Simulation summary

formula & symmetry & method & result & experiment \\
\hline
Mg4Ni2O8Pt & Pmmm & r2SCAN+U & density 5.90 g/cc; formation energy ΔEcp relative to the most competing phases 39 meV/atom & - \\
NbSeBr & C2/m & DFT (r2SCAN) & density 5.44 g/cc; formation energy ΔEcp relative to the most competing phases 21 meV/atom; cohesive energy Ec 4.51 eV/atom & - \\
BaIn2As2 & P63/mmc & r2SCAN+rVV10 & density 5.75 g/cc; formation energy ΔEcp relative to the most competing phases 7 meV/atom; cohesive energy Ec 3.53 eV/atom & - \\
F2O8Sr3W2 & P-1 & DFT (r2SCAN) & density 5.83 g/cc; formation energy ΔEcp relative to the most competing phases 48 meV/atom; cohesive energy Ec 6.17 eV/atom & - \\
O2V & Amm2 & r2SCAN+U & density 4.65 g/cc & O2V (P21/c): density = 4.68 g/cm³ \\
AgCsO & Cmcm & r2SCAN+rVV10 & density 4.92 g/cc; formation energy ΔEcp relative to the most competing phases 49 meV/atom; cohesive energy Ec 3.10 eV/atom & AgCsO (KAgO type, I-4): density = 5.26 g/cm³ (X-ray density) \\
CoO2 & I-42d & r2SCAN+U & density 2.63 g/cc & - \\
Al12Mg16Zr & I-43m & DFT (r2SCAN) & density 2.37 g/cc; formation energy ΔEcp relative to the most competing phases 29 meV/atom; cohesive energy Ec 2.69 eV/atom; total DOS at the Fermi energy 0.47 per eV per atom & - \\
I2Mg & P-3m1 & DFT (PBE) & density 3.84 g/cc; formation energy ΔEcp relative to the most competing phases -526 meV/atom; cohesive energy Ec 2.44 eV/atom & density = 4.43 g/cm³ (hexagonal), cohesive energy = 174.3 kcal/mol, or 2.519 eV per atom (298 K) \\
AgAl(SeO4)2 & C2/m & DFT (r2SCAN) & density 4.49 g/cc; formation energy ΔEcp relative to the most competing phases 0 meV/atom; cohesive energy Ec 4.02 eV/atom & - \\
KLaNaNbO5 & P4/nmm & DFT (r2SCAN) & density 4.47 g/cc; formation energy ΔEcp relative to the most competing phases -37 meV/atom; cohesive energy Ec 5.87 eV/atom & - \\
AuKS2 & P4/mbm & DFT (PBEsol) & density 5.14 g/cc & - \\